* V4Cr5 (I4/mmm), (110) surface, 6.1 Å film: DFT (PBEsol) density of states within about 0.2 eV of the Fermi level 1.263 states/eV per atom
* BaCrSeO₆ (C2), Cuᵢ⁰ defect, simulation box of 27 atoms: MS0 (remark: doubtful) net spin moment of the cell 7 μB, largest spin moment on one atom 2.764 μB
* Mg3CuO4 (Pm-3m): DFT (PBEsol) density of states within about 0.4 eV of the Fermi level 0.168 states/eV per atom, energy of mixing from MgO and CuO in the Fm-3m structure -23.01 meV/atom
* Ba₃Si₆N₂O₁₂ (P3̄), As(N) defect, 1-in-4 replacement: DFT (PBEsol) calculated widest gap near the Fermi level 3.571 eV, calculated gap between filled and empty levels 3.571 eV [measured: undoped Ba3Si6N2O12 (P-3): optical gap 5.25 eV (powder, Tauc plot with exponent 1/2, diffuse reflectance)]
* ZnSn₂ (Fm3̄m), Hᵢ⁰ defect, 24-atom simulation cell, Sn-rich chemical potentials: r²SCAN+SOC formation energy 1.13 eV
* AuIn₂ (Fm3̄m): PBEsol+U+SOC (remark: doubtful) density of states within about 0.4 eV of the Fermi level 0.309 states/eV per atom
* Nb6RuAu (Pm-3), Ag substituting for Au, 1 in 4: rev-vdW-DF2 density of states within about 0.4 eV of the Fermi level 0.843 states/eV per atom
* Zr₂PtNi₂ (P4/mbm): DFT (PBEsol) formation energy -0.73 eV/atom
* La5CS4, (110) film, about 13 Å thick ({210} on the underlying cubic axes), with Ce for the outermost La: DFT (r2SCAN) work function 2.43 eV
* In₂Se (C2/m), Tl(In) defect (next to 4 In and 2 Se), 1-in-16 replacement: DFT (r2SCAN) (remark: doubtful: it includes the strain energy of another functional's geometry) substitution energy -0.05 eV
* Ca₃NiAl₃Si₂ (P6̄2m): DFT (PBEsol) elastic constant C44 72.90 GPa, Poisson's ratio (Hill average) 0.185, longitudinal speed of sound in a polycrystal 7.051 km/s, transverse speed of sound in a polycrystal 4.385 km/s, elastic Debye temperature 538.8 K
* LaNiCu₂(001) surface (P1̄), slab thickness = 6.0 Å: hybrid DFT (HSE06) work function 3.92 eV
* Zr₂VN₂(001) surface (C2/m), slab thickness = 11.0 Å: r²SCAN+SOC (remark: doubtful: differences from other cells or methods may come from unequal k-meshes, smearings or other settings) largest spin moment on one atom 2.092 μB
* Ba₇PbSi₄O₁₆ (Pm): DFT (PBEsol) volume 15.6 Å³/atom
* Mn2Pd3Ag6 (C2/m): PET-OMat-S (machine-learned potential) volume 16.5 Å³/atom
* Ba₂Pt₃ZnSi₄ (P4̄m2): r²SCAN+D3(BJ)-ATM density of states within about 0.4 eV of the Fermi level 0.440 states/eV per atom